First-principles data

| Compound | System | Method | Remark | Root-mean-square width of the entire electron spin resonance spectrum arising from indium, gallium and hydrogen hyperfine interactions [mT] | Root-mean-square width of the entire electron spin resonance spectrum arising from indium, gallium and hydrogen hyperfine interactions (neglecting the nucleus that broadens it most) [mT] | Unpaired-spin participation ratio relative to the cell size (about 170 atoms) |
|---|---|---|---|---|---|---|
| InGaZnO4 in the amorphous state | O vacancy holding one H (charge 0; as H on metal; the missing O was bonded to 1 In and 3 Zn; nearest metals In at 1.6 Å, Zn at 2.2 Å, Zn at 2.3 Å, Zn at 3.0 Å and In at 3.2 Å) | r²SCAN | not checked against measurements; a learned potential made the glass; it may ionize in a larger cell; this form is never the stable one in HSE06 | 426.4 | 25.7 | 0.049 |